Ag₃AlGa₂O₆ [C2/m], +1% uniaxial strain along [001]
functional: r2SCAN
remark: without LO-TO splitting
highest zone-center phonon frequency: 678 cm-1